Calculated properties

transition-state theory on RPBE//r2SCAN+rVV10 gives the reaction Sn-O-H* + SiCl4 → Sn-O-SiCl3* + HCl (next cycle's ligand exchange; following O-H* + SnCl4 → O-SnCl3* + HCl and then O-SnCl3* + H2O → O-SnCl2(OH)* + HCl and then O-SnCl2(OH)* + H2O → O-SnCl(OH)2* + HCl and then O-SnCl(OH)2* + H2O → O-Sn(OH)3* + HCl; the grafted Sn is bonded to one O and one OH of the surface) on OH-terminated α-cristobalite SiO2(101) with 4.9 OH nm⁻² as single silanols (1.63 nm² supercell) (remark: r2SCAN+rVV10 missed its lab check on barriers; a higher saddle may lie on the way; the starting surface has a lower form) a log10 of the number of barrier crossings per second per free site from the gas at 1 Torr and 100 °C of -12.9, a log10 of the number of barrier crossings per second per free site from the gas at 1 Torr and 200 °C of -10.1, a log10 of the number of barrier crossings per second per free site from the gas at 1 Torr and 300 °C of -8.2 and a log10 of the number of barrier crossings per second per free site from the gas at 1 Torr and 400 °C of -6.9.